We ran PBE+D4 on H_{i}⁰ in theta-CuAl2 (24-atom cell) and found that its mean density of states in a window of roughly ±0.4 eV centred on EF is 0.311 states/eV per atom.
When tetragonal NiIr2Si6 (space group I4/mmm) is calculated with PET-OMat-S (machine-learned potential), the V/N is 15 Å3/atom.
When the orthorhombic In2ScN3 (100) surface (space group Cmc21) (10.7 Å film) is calculated with PET-OMat-S (machine-learned potential), the surface energy is 1.3 J/m2.
We ran DFT-PBEsol on the rhombohedral ordered W0.75Mo0.25 (0001) surface (space group R-3m) (3.7 Å film) and found that its mean density of states in a window of roughly ±0.2 eV centred on EF is 1.063 states/eV per atom.
When TaNb2MoAl12 (space group Pmmm) is calculated with MACE-MPA-0 (machine-learned potential), the modulus of rigidity (Hill average) is 110.3 GPa, the Young's modulus (Voigt–Reuss–Hill average) is 268.3 GPa and the Poisson's ratio (Voigt–Reuss–Hill average) is 0.216.
We ran PET-OMat-S (machine-learned potential) on the monoclinic NiCoSi2 (001) surface (space group P21) (8.8 Å film) and found that its surface energy is 1.2 J/m2.
We ran DFT-r2SCAN on V_{Ca}⁰ in tetragonal CaC2 (space group I4/mmm) (48-atom cell, Ca-rich) and found that its E_form is 9.0 eV.
We ran DFT-r2SCAN on the monoclinic NiCoGeSi (001) surface (space group P21/m) (17.5 Å film) (remark: doubtful: it includes the strain energy of another functional's geometry) and found that its surface energy is 1.8 J/m2.
When V_{O}⁰ (site 3 of 6) in orthorhombic ordered Hf0.25Zr0.75O2 (space group Pmm2) (24-atom cell, from the pure elements) is calculated with MACE-MPA-0 (machine-learned potential), the E_form is 5.7 eV.
We ran PET-OMat-S+D3(BJ) (machine-learned potential) on the (100) surface of TaAs (space group I41md) (6.9 Å film) and found that its surface energy is 2.9 J/m2.
When a free-standing 2D crystal of Bi2Te3-type In2Te3 (1 layer) is calculated with PBE+D3(BJ), the heat of formation is -0.1 eV atom⁻¹.
We ran DFT-PBEsol on monoclinic Ru5Co4Rh3 (space group C2) and found that its mean nearest-neighbour (NN) distance of cobalt for a coordination number of 12 is 2.579 Å and its mean nearest-neighbour (NN) distance of ruthenium for a coordination number of 12 is 2.592 Å.
We ran r2SCAN+D4 on the orthorhombic AlGa2As3 (010) surface (space group Imm2) (18.1 Å film) and found that its CBM depth below vacuum is 4.2 eV.
When Ta_{Ti}⁰ in orthorhombic Al12NbTaTi2 (space group Pmmm) (32-atom cell) is calculated with DFT-r2SCAN, the average outward breathing displacement of the defect's nearest neighbours is 0.008 Å and the largest host-atom relaxation distance is 0.018 Å.
When V_{Na}⁰ in NaCl (32-atom cell) is calculated with DFT-PBE, the average outward breathing displacement of the defect's nearest neighbours is 0.098 Å and the largest host-atom relaxation distance is 0.100 Å.
When the tetragonal Al2NiRu (110) surface (space group P4/mmm) (6.3 Å film) is calculated with DFT-r2SCAN, the surface energy is 2.1 J/m2.